DFT results

* Ag2BrCl3 (space group Pm): r2SCAN+D3(BJ) lattice constant a 6.659 Å, lattice constant b 3.606 Å, lattice constant c 6.773 Å, density 4.515 g/cm³, mean distance to the nearest neighbour 2.486 Å, mean distance from Ag to its 4 nearest neighbours 2.494 Å
* AsPd14Zn (space group Amm2), point defect Rh_{Pd} (site 1 of 7), 1-in-28 replacement: PET-OMAD-S (machine-learned potential) substitution energy 0.6 eV
* Al3As2Ga3N4 (space group P3m1), point defect Pb_{Al} (next to 3 N), 1-in-9 replacement: r2SCAN density of states within about 0.4 eV of the Fermi level 0.077 states/eV per atom
* Cl6Cr2In (space group P-31m): SevenNet-0 (machine-learned potential) volume 28 Å³/atom
* Br6CsGeSb (space group P312): HSE06 calculated band gap 3.4 eV
* Fe5Ir (space group P4/mmm): r2SCAN+rVV10 density of states within about 0.2 eV of the Fermi level 0.492 states/eV per atom, spin polarisation near the Fermi level -37.23 %, largest spin moment on one atom 3.094 μB
* SrRh2P2 (space group I4/mmm): PBEsol density of states within about 0.4 eV of the Fermi level 0.635 states/eV per atom
* Al4In2P5Sb (space group P3m1), point defect Al_{i}^{0}, 36-atom simulation cell: HSE06 calculated gap between filled and empty levels 0.000 eV